Computed values

Compound & Space group & Method & net magnetic moment μ [Bohr magnetons per atom] \\
\hline
tetragonal La14InAl & P4/mmm & r²SCAN & 0.0 \\